DFT results

r²SCAN+rVV10 predicts that the band of the symmetric Si-H stretch of SiH2 bonded to C and Si (one mode per cell) at the reacting site after the step Si2H6(g) → Si2H5* + H* (at the two atoms of one dimer (bare Si and bare C)) on clean (2 × 1) Si(001) surface (2.4 nm² cell) (remark: the product may have lower forms) has an average bond length for the stretching mode of 1.490 angstrom and a Cartesian interatomic force constant along the bond of 16.0 eV/Å².
DFT (PBEsol) gives the band of the antisymmetric Si-O stretch of OH bonded to Si (mixed with the motion of the slab's own bonds; one mode per cell) on amorphous SiO2 with 2.1 OSiMe3 and 2.1 OH per nm² (1.5 nm² cell) (remark: one small patch, and a learned potential made the glass) an average bond length for the stretching mode of 1.607 angstrom.
rev-vdW-DF2 predicts that the band of the Ga-F stretch of F bonded to Ga (4 modes per cell) on fluorinated β-Ga2O3(010), with 2.9 terminal F and 8.7 bridging F per nm² (1.4 nm² cell) has an average bond length for the stretching mode of 1.764 angstrom.
rev-vdW-DF2 predicts that the band of the symmetric N-H stretch of weakly hydrogen-bonded NH2 bonded to Al and Hf (one mode per cell) at the reacting site after the step N-H* + Hf(NMe2)4 → N-Hf(NMe2)3* + HNMe2 on AlN(10-10), with one NH2 on each top Al and one H on each top N (0.9 nm² cell) (remark: the product may have lower forms) has an average bond length for the stretching mode of 1.033 angstrom.